Simulation summary

binary-encounter-Bethe (BEB) theory on G0W0 levels//ωB97X-D3(BJ) run on gaseous WO(OH), name: hydroxooxotungsten (remark: not checked against measurements) finished: Maxwellian-averaged ionization rate coefficient at an electron temperature of 2 eV = 3.9e-16 m³/s, Maxwellian-averaged ionization rate coefficient at an electron temperature of 3 eV = 2.7e-15 m³/s, Maxwellian-averaged ionization rate coefficient at an electron temperature of 5 eV = 1.5e-14 m³/s, Maxwellian-averaged ionization rate coefficient at an electron temperature of 10 eV = 6.9e-14 m³/s
binary-encounter-Bethe (BEB) theory on G0W0 levels//ωB97X-D3(BJ) run on gaseous [AlMe2Cl]2, name: chlorodimethylaluminium dimer (remark: not checked against measurements) finished: Maxwellian-averaged ionization rate coefficient at an electron temperature of 2 eV = 4.9e-16 m³/s, Maxwellian-averaged ionization rate coefficient at an electron temperature of 3 eV = 4.7e-15 m³/s, Maxwellian-averaged ionization rate coefficient at an electron temperature of 5 eV = 3.3e-14 m³/s, Maxwellian-averaged ionization rate coefficient at an electron temperature of 10 eV = 1.8e-13 m³/s
binary-encounter-Bethe (BEB) theory on G0W0 levels//ωB97X-D3(BJ) run on gaseous CFClI2, name: chlorofluorodiiodomethane (remark: not checked against measurements) finished: Maxwellian-averaged ionization rate coefficient at an electron temperature of 2 eV = 6.3e-16 m³/s, Maxwellian-averaged ionization rate coefficient at an electron temperature of 3 eV = 4.8e-15 m³/s, Maxwellian-averaged ionization rate coefficient at an electron temperature of 5 eV = 2.8e-14 m³/s, Maxwellian-averaged ionization rate coefficient at an electron temperature of 10 eV = 1.3e-13 m³/s
binary-encounter-Bethe (BEB) theory on G0W0 levels//ωB97X-D3(BJ) run on gaseous Pt(OH)(acac), name: (acetylacetonato)(hydroxo)platinum (remark: not checked against measurements) finished: Maxwellian-averaged ionization rate coefficient at an electron temperature of 2 eV = 9.3e-16 m³/s, Maxwellian-averaged ionization rate coefficient at an electron temperature of 3 eV = 6.3e-15 m³/s, Maxwellian-averaged ionization rate coefficient at an electron temperature of 5 eV = 3.6e-14 m³/s, Maxwellian-averaged ionization rate coefficient at an electron temperature of 10 eV = 1.8e-13 m³/s
binary-encounter-Bethe (BEB) theory on Hartree-Fock orbitals with an ωB97M-V threshold run on gaseous OsH2, name: osmium dihydride (remark: not checked against measurements) finished: Maxwellian-averaged ionization rate coefficient at an electron temperature of 2 eV = 4.4e-16 m³/s
binary-encounter-Bethe (BEB) theory on G0W0 levels//ωB97X-D3(BJ) run on gaseous SiF3(OH), name: trifluoro(hydroxy)silane (remark: not checked against measurements) finished: Maxwellian-averaged ionization rate coefficient at an electron temperature of 2 eV = 1.6e-17 m³/s, Maxwellian-averaged ionization rate coefficient at an electron temperature of 3 eV = 2.9e-16 m³/s, Maxwellian-averaged ionization rate coefficient at an electron temperature of 5 eV = 3.5e-15 m³/s, Maxwellian-averaged ionization rate coefficient at an electron temperature of 10 eV = 3e-14 m³/s
binary-encounter-Bethe (BEB) theory on G0W0 levels//ωB97X-D3(BJ) run on gaseous AsH2I, name: iodoarsine (remark: not checked against measurements) finished: Maxwellian-averaged ionization rate coefficient at an electron temperature of 2 eV = 5.8e-16 m³/s, Maxwellian-averaged ionization rate coefficient at an electron temperature of 3 eV = 4.1e-15 m³/s, Maxwellian-averaged ionization rate coefficient at an electron temperature of 5 eV = 2.3e-14 m³/s, Maxwellian-averaged ionization rate coefficient at an electron temperature of 10 eV = 9.8e-14 m³/s
binary-encounter-Bethe (BEB) theory on G0W0 levels//ωB97X-D3(BJ) run on gaseous ZnCl2(PMe3), name: dichloro(trimethylphosphine)zinc (remark: not checked against measurements) finished: Maxwellian-averaged ionization rate coefficient at an electron temperature of 2 eV = 5.5e-16 m³/s, Maxwellian-averaged ionization rate coefficient at an electron temperature of 3 eV = 4.6e-15 m³/s, Maxwellian-averaged ionization rate coefficient at an electron temperature of 5 eV = 3e-14 m³/s, Maxwellian-averaged ionization rate coefficient at an electron temperature of 10 eV = 1.6e-13 m³/s
binary-encounter-Bethe (BEB) theory on G0W0 levels//ωB97X-D3(BJ) run on gaseous Bi(SH)3, name: tris(sulfanyl)bismuth (remark: not checked against measurements) finished: Maxwellian-averaged ionization rate coefficient at an electron temperature of 2 eV = 9.2e-16 m³/s, Maxwellian-averaged ionization rate coefficient at an electron temperature of 3 eV = 6.5e-15 m³/s, Maxwellian-averaged ionization rate coefficient at an electron temperature of 5 eV = 3.6e-14 m³/s, Maxwellian-averaged ionization rate coefficient at an electron temperature of 10 eV = 1.6e-13 m³/s
binary-encounter-Bethe (BEB) theory on G0W0 levels//ωB97X-D3(BJ) run on gaseous ZrCl3(StBu), name: (tert-butanethiolato)trichlorozirconium (remark: not checked against measurements) finished: Maxwellian-averaged ionization rate coefficient at an electron temperature of 2 eV = 6.5e-16 m³/s, Maxwellian-averaged ionization rate coefficient at an electron temperature of 3 eV = 5.8e-15 m³/s, Maxwellian-averaged ionization rate coefficient at an electron temperature of 5 eV = 4e-14 m³/s, Maxwellian-averaged ionization rate coefficient at an electron temperature of 10 eV = 2.1e-13 m³/s
binary-encounter-Bethe (BEB) theory on G0W0 levels//ωB97X-D3(BJ) run on gaseous RhF6, name: rhodium hexafluoride (remark: not checked against measurements) finished: Maxwellian-averaged ionization rate coefficient at an electron temperature of 2 eV = 2.5e-17 m³/s, Maxwellian-averaged ionization rate coefficient at an electron temperature of 3 eV = 4.5e-16 m³/s, Maxwellian-averaged ionization rate coefficient at an electron temperature of 5 eV = 5.6e-15 m³/s, Maxwellian-averaged ionization rate coefficient at an electron temperature of 10 eV = 4.6e-14 m³/s
binary-encounter-Bethe (BEB) theory on G0W0 levels//ωB97X-D3(BJ) run on gaseous HSCH2CH2SH, name: 1,2-ethanedithiol (remark: not checked against measurements) finished: Maxwellian-averaged ionization rate coefficient at an electron temperature of 2 eV = 5e-16 m³/s, Maxwellian-averaged ionization rate coefficient at an electron temperature of 3 eV = 3.7e-15 m³/s, Maxwellian-averaged ionization rate coefficient at an electron temperature of 5 eV = 2.2e-14 m³/s, Maxwellian-averaged ionization rate coefficient at an electron temperature of 10 eV = 1.1e-13 m³/s
binary-encounter-Bethe (BEB) theory on Hartree-Fock orbitals with an ωB97M-V threshold run on gaseous AuCl3, name: gold trichloride (remark: not checked against measurements) finished: Maxwellian-averaged ionization rate coefficient at an electron temperature of 2 eV = 1.8e-16 m³/s, Maxwellian-averaged ionization rate coefficient at an electron temperature of 3 eV = 1.9e-15 m³/s
binary-encounter-Bethe (BEB) theory on G0W0 levels//ωB97X-D3(BJ) run on gaseous SiEt4, name: tetraethylsilane (remark: not checked against measurements) finished: Maxwellian-averaged ionization rate coefficient at an electron temperature of 2 eV = 5.7e-16 m³/s, Maxwellian-averaged ionization rate coefficient at an electron temperature of 3 eV = 5.2e-15 m³/s, Maxwellian-averaged ionization rate coefficient at an electron temperature of 5 eV = 3.6e-14 m³/s, Maxwellian-averaged ionization rate coefficient at an electron temperature of 10 eV = 2e-13 m³/s
binary-encounter-Bethe (BEB) theory on G0W0 levels//ωB97X-D3(BJ) run on gaseous NiCl2(AsH3), name: (arsine)dichloronickel (remark: not checked against measurements) finished: Maxwellian-averaged ionization rate coefficient at an electron temperature of 2 eV = 3.3e-16 m³/s, Maxwellian-averaged ionization rate coefficient at an electron temperature of 3 eV = 2.9e-15 m³/s, Maxwellian-averaged ionization rate coefficient at an electron temperature of 5 eV = 1.9e-14 m³/s, Maxwellian-averaged ionization rate coefficient at an electron temperature of 10 eV = 1e-13 m³/s
binary-encounter-Bethe (BEB) theory on G0W0 levels//ωB97X-D3(BJ) run on gaseous SiMe3(hfac), name: (hexafluoroacetylacetonato)trimethylsilane (remark: not checked against measurements) finished: Maxwellian-averaged ionization rate coefficient at an electron temperature of 2 eV = 3e-16 m³/s, Maxwellian-averaged ionization rate coefficient at an electron temperature of 3 eV = 3.1e-15 m³/s, Maxwellian-averaged ionization rate coefficient at an electron temperature of 5 eV = 2.5e-14 m³/s, Maxwellian-averaged ionization rate coefficient at an electron temperature of 10 eV = 1.6e-13 m³/s